| Formula | Space group | Functional | ΔHf [eV/atom] |
|---|---|---|---|
| orthorhombic Si16 Y15 Zr1 | Cmm2, #35 | r²SCAN | -0.9 |